We ran DFT (PBEsol) on YTaSe4 in P-4m2 (remark: doubtful) and found that its density of electronic states g(E) within roughly 0.2 eV on either side of the Fermi level is 0.182 states/eV per atom.
We ran DFT (PBE) on Bi2 Fe2 Li1 Na1 in P4mm and found that its density of electronic states g(E) within roughly 0.2 eV on either side of the Fermi level is 0.333 states/eV per atom and its largest on-site spin moment is 2.642 μ_B.
When Ir3 Si1 in Pm-3m (using the Ni3Si cell parameters) is calculated with DFT (PBE), the density of electronic states g(E) within roughly 0.2 eV on either side of the Fermi level is 0.693 states/eV per atom.
We ran DFT (r2SCAN) on Ge1 Ni1 Pt3 Si3 in Pm and found that its density of electronic states g(E) within roughly 0.2 eV on either side of the Fermi level is 0.259 states/eV per atom.
When Al2 Sc1 in Fd-3m (using the DyAl2 cell parameters) is calculated with WC, the density of electronic states g(E) within roughly 0.2 eV on either side of the Fermi level is 0.638 states/eV per atom.
When Mo1 N2 Nb1 in P-3m1 (pressure: 15 GPa) is calculated with SCAN, the density of electronic states g(E) within roughly 0.2 eV on either side of the Fermi level is 0.372 states/eV per atom and the average vF is 6.433 10⁵ m/s.
We ran DFT (PBEsol) on B2 CoAl in Pm-3m and found that its density of electronic states g(E) within roughly 0.2 eV on either side of the Fermi level is 0.417 states/eV per atom and its largest on-site spin moment is 0.001 μ_B.
When Ca1 Cu5 in P6/mmm is calculated with LAK, the density of electronic states g(E) within roughly 0.2 eV on either side of the Fermi level is 0.410 states/eV per atom.
When Cd1 Zn9 in Amm2 (+1.5% biaxial strain parallel to (001)) is calculated with MS2 (remark: doubtful: the k-mesh, or the interpolation on it, may be too coarse), the density of electronic states g(E) within roughly 0.2 eV on either side of the Fermi level is 0.254 states/eV per atom.
When NiAs-type MoN in P63/mmc is calculated with DFT (LDA), the density of electronic states g(E) within roughly 0.2 eV on either side of the Fermi level is 0.492 states/eV per atom and the average vF is 6.777 10⁵ m/s.
We ran TPSS on Al4 Pt2 W3 in C222 and found that its density of electronic states g(E) within roughly 0.2 eV on either side of the Fermi level is 0.706 states/eV per atom.
We ran DFT (LDA) on Ca2 Fe1 O6 Sn1 in P4/mmm (remark: doubtful) and found that its density of electronic states g(E) within roughly 0.2 eV on either side of the Fermi level is 0.133 states/eV per atom and its spin polarisation near the Fermi level is -32.88 %.